We ran GGA-PBE on a (10-10)-oriented TiReSi surface (P-62m) (7.9 Å slab) and found that its average nearest-neighbour interatomic distance is 2.497 Å, its film thickness t from the outermost nuclear positions is 6.158 Å and its shortest interatomic distance d_min is 2.454 Å.

We ran GGA-PBEsol on a (010)-oriented InAl3As4 surface (Cm) (4.1 Å slab) and found that its average nearest-neighbour interatomic distance is 2.429 Å, its film thickness t from the outermost nuclear positions is 2.700 Å and its shortest interatomic distance d_min is 2.399 Å.

When a (010)-oriented M'-type lutetium tantalate surface (10.8 Å slab) is calculated with GGA-PBEsol, the average nearest-neighbour interatomic distance is 1.953 Å, the film thickness t from the outermost nuclear positions is 9.942 Å and the shortest interatomic distance d_min is 1.848 Å.

We ran GGA-PBEsol on the (100) surface of löllingite (iron diarsenide) (7.9 Å slab) (remark: doubtful) and found that its average nearest-neighbour interatomic distance is 2.280 Å, its film thickness t from the outermost nuclear positions is 7.206 Å and its shortest interatomic distance d_min is 2.245 Å.